scheelite SrWO4 (I41/a): theory against experiment

Pressure slope of the gap. In the lab it is 3.7 meV/GPa (scheelite, direct gap). Calculations give -3.3 meV/GPa with r²SCAN.

Lattice constant a. Experiment gives 5.4 Å (tetragonal). Calculations give 5.427 Å with optB86b-vdW, 5.447 Å with HSE, 5.404 Å with r2SCAN+rVV10, 5.433 Å with rev-vdW-DF2, 5.338 Å with LDA, 5.433 Å with r²SCAN, 5.391 Å with HSE06+D3, 5.445 Å with PBE0, 5.424 Å with r2SCAN+D4, 5.421 Å with vdW-DF3-opt2, 5.487 Å with GGA-PBE, 5.498 Å with PBE+U, 5.418 Å with GGA-PBEsol and 5.402 Å with SCAN.